compound & system & theory & remark & ¹⁷O quadrupole coupling C_Q (eQV_zz/h) [MHz] \\
\hline
amorphous InGaZnO4 (cooled at 270 K/ps) & O atom (bonded to 3 In; 2.92 Å from the defect) at an O vacancy (charge +2; the missing O was bonded to 3 In; nearest metals In at 2.3 Å, In at 2.5 Å, In at 2.7 Å, In at 3.2 Å and Ga at 3.5 Å) & HSE06 on r2SCAN geometries & such values missed their lab check; a learned potential made the glass & 5.35 \\